We ran r²SCAN on TiAu6 (C2/m) and found that its ρ is 17.01 g/cc, its ΔE vs. competing phases is 2 meV per atom, its E_coh per atom is 3.82 eV/atom and its total density of states (TDOS) at EF is 0.35 per eV per atom.
When ScW2N5 (P2_1/c) is calculated with r²SCAN, the ρ is 7.78 g/cc, the ΔE vs. competing phases is 49 meV per atom and the E_coh per atom is 6.34 eV/atom.
When TiMo2In (I4/mmm) is calculated with r²SCAN, the ρ is 8.15 g/cc, the ΔE vs. competing phases is 60 meV per atom, the E_coh per atom is 4.71 eV/atom and the total density of states (TDOS) at EF is 0.53 per eV per atom.
As measured, SrY2S4 (Th3P4 type, I-43d) has a density of 4.2 g/cm³ (pycnometer). We ran r²SCAN on SrY2S4 (C2/m) and found that its ρ is 3.38 g/cc, its ΔE vs. competing phases is 26 meV per atom and its E_coh per atom is 5.56 eV/atom.
When BaBiS2F (P4/nmm) is calculated with r²SCAN+rVV10, the ρ is 5.83 g/cc, the ΔE vs. competing phases is 26 meV per atom and the E_coh per atom is 4.36 eV/atom.
When TaFe2Rh (P4/mmm) is calculated with r²SCAN, the ρ is 12.02 g/cc, the ΔE vs. competing phases is 21 meV per atom, the E_coh per atom is 5.93 eV/atom and the total density of states (TDOS) at EF is 0.56 per eV per atom.
We ran r²SCAN on Ni5B3 (I4/mcm) and found that its ρ is 8.02 g/cc, its ΔE vs. competing phases is 38 meV per atom, its E_coh per atom is 5.48 eV/atom and its total density of states (TDOS) at EF is 0.45 per eV per atom.
When Eu2LuS3 (P-3m1) is calculated with r²SCAN, the ρ is 6.96 g/cc, the ΔE vs. competing phases is 6 meV per atom, the E_coh per atom is 5.27 eV/atom and the total density of states (TDOS) at EF is 0.28 per eV per atom.
When In2BiSe (P4mm) (treated as non-magnetic) is calculated with r²SCAN+rVV10, the ρ is 7.75 g/cc, the E_coh per atom is 2.92 eV/atom and the total density of states (TDOS) at EF is 0.36 per eV per atom.
We ran r²SCAN on Pd5Te7 (C2/m) and found that its ρ is 8.09 g/cc, its ΔE vs. competing phases is 103 meV per atom, its E_coh per atom is 3.28 eV/atom and its total density of states (TDOS) at EF is 0.51 per eV per atom.
When Sc4InN5 (R-3m) is calculated with r²SCAN, the ρ is 5.21 g/cc, the ΔE vs. competing phases is 42 meV per atom and the E_coh per atom is 5.97 eV/atom.
We ran r²SCAN on Li12AgTi5Si6O29 (P4mm) and found that its ρ is 3.20 g/cc, its ΔE vs. competing phases is 33 meV per atom and its E_coh per atom is 5.72 eV/atom.
We ran r²SCAN on Ba3Zn2O5 (Pbca) and found that its ρ is 6.08 g/cc, its ΔE vs. competing phases is 59 meV per atom and its E_coh per atom is 4.65 eV/atom.
When MgGa2O2 (I4_1/amd) is calculated with r²SCAN, the ρ is 4.61 g/cc, the ΔE vs. competing phases is 356 meV per atom, the E_coh per atom is 4.17 eV/atom and the total density of states (TDOS) at EF is 0.18 per eV per atom.
When Hf2ZrWN6 (Pmm2) is calculated with r²SCAN, the ρ is 10.85 g/cc, the E_coh per atom is 6.74 eV/atom and the total density of states (TDOS) at EF is 0.087 per eV per atom.
We ran r²SCAN on Ni2Pd5Te (C2/m) and found that its ρ is 10.70 g/cc, its ΔE vs. competing phases is 49 meV per atom, its E_coh per atom is 4.12 eV/atom and its total density of states (TDOS) at EF is 0.61 per eV per atom.